When vanadium incorporated on the boron sublattice in Al₇BN₈ (#8) (chemically ordered alloy) is calculated with r²SCAN, the V site-projected magnetic moment inside the PAW augmentation sphere, defect charge -1 is 2.42 μ_B.